Simulation summary

Task: estimate the r2SCAN+rVV10 result for the (001) surface of GeSi₃C₄ in I4̄2m (remark: may be polar).
Answer: surface formation energy 3.27 J/m^2

Task: estimate the r2SCAN+U+rVV10 result for the (101) surface of Cu3(BO3)2 in P-1 (remark: perhaps lowered by a distortion).
Answer: surface formation energy 0.80 J/m^2

Task: estimate the r²SCAN result for the (130) surface of SrLu2O4 in Cmcm.
Answer: surface formation energy 1.00 J/m^2

Q: What does r²SCAN give for the (201) surface of Cs₂C₂O₄ in Pbam?
A: The surface formation energy is 0.19 J/m^2.

Q: What does r²SCAN give for the (0001) surface of Ti₂Os in P3̄m1?
A: The surface formation energy is 2.09 J/m^2.

Q: What does r²SCAN give for the (201̄) surface of Y₇Ga₁₆Sb in Cm?
A: The surface formation energy is 0.99 J/m^2.

Task: estimate the r²SCAN result for the (101̄7) surface of Ba₄CaZnSe₂O₁₂ in R3̄m.
Answer: surface formation energy 0.78 J/m^2

Q: What does r2SCAN+rVV10 give for the (102) surface of Be₂SiC₂ in P4₂/nmc?
A: The surface formation energy is 1.86 J/m^2.

Task: estimate the r²SCAN result for the (101) surface of ZrInAl₂ in I4/mmm.
Answer: surface formation energy 1.35 J/m^2

Task: estimate the r²SCAN result for the (011) surface of Cr2B in Fddd (no spin).
Answer: surface formation energy 3.59 J/m^2

Q: What does r2SCAN+D4 give for the (0001) surface of tsumoite (BiTe)?
A: The surface formation energy is 0.13 J/m^2.

Q: What does r²SCAN give for the (100) surface of LiWIn₂₆P₂₆ in F4̄3m (remark: may be polar)?
A: The surface formation energy is 0.86 J/m^2.

Q: What does r²SCAN give for the (0001) surface of SiC in R3m (remark: may be polar)?
A: The surface formation energy is 4.23 J/m^2.
As measured, SiC (phase not stated) has a mean surface energy of 2.8 J/m² (ceramic).

Task: estimate the r²SCAN result for the (211) surface of Cu3Au-type TiPt₃.
Answer: surface formation energy 2.27 J/m^2

Task: estimate the r²SCAN result for the (100) surface of HgSi₂O₄ in F4̄3m (remark: may be polar).
Answer: surface formation energy 2.11 J/m^2

Task: estimate the r²SCAN result for the (101) surface of TaPt₃ in Pmmn.
Answer: surface formation energy 2.40 J/m^2

Task: estimate the r2SCAN+U result for the (111) surface of Rb₂NaCrF₆ in Fm3̄m.
Answer: surface formation energy 0.52 J/m^2

Task: estimate the r2SCAN+rVV10 result for the (20-1) surface of CdBe4Te5 in P21.
Answer: surface formation energy 0.46 J/m^2

Task: estimate the r²SCAN result for the (013) surface of NiPd₂Si₃ in Pnma (no spin).
Answer: surface formation energy 1.33 J/m^2

Task: estimate the r²SCAN result for the (011̄2) surface of quartz-type BPO₄ in P3₁21.
Answer: surface formation energy 1.09 J/m^2

Q: What does r²SCAN give for the (100) surface of LaCu₄Ag in F4̄3m?
A: The surface formation energy is 1.27 J/m^2.

Task: estimate the r²SCAN result for the (131) surface of C49-TiSi₂.
Answer: surface formation energy 1.64 J/m^2

Q: What does r²SCAN give for the (010) surface of Be2P2O7 in Pnma?
A: The surface formation energy is 0.36 J/m^2.

Task: estimate the r²SCAN result for the (011̄8) surface of NdPa₄O₁₀ in R3̄m.
Answer: surface formation energy 1.02 J/m^2

Task: estimate the r²SCAN result for the (101) surface of ZrPb2 in I4/mcm.
Answer: surface formation energy 0.80 J/m^2

Q: What does r²SCAN give for the (110) surface of HfW₂O₆ in Pbcn?
A: The surface formation energy is 0.64 J/m^2.

Task: estimate the r²SCAN result for the (221) surface of MgCdAs₄ in P222₁ (remark: may be polar).
Answer: surface formation energy 0.60 J/m^2

Task: estimate the r²SCAN result for the (001) surface of TmZrGe₄ in Amm2.
Answer: surface formation energy 1.56 J/m^2

Q: What does r2SCAN+rVV10 give for the (10-11) surface of WO2F2 in R3c?
A: The surface formation energy is 0.41 J/m^2.

Task: estimate the r²SCAN result for the (012) surface of Os₂GeSi in P2₁ (remark: may be polar).
Answer: surface formation energy 2.24 J/m^2

Task: estimate the r2SCAN+rVV10 result for the (112) surface of KSnCl₃ in Pna2₁.
Answer: surface formation energy 0.23 J/m^2

Q: What does r²SCAN give for the (111̄) surface of Zn₄GeS₆ in Cc?
A: The surface formation energy is 0.38 J/m^2.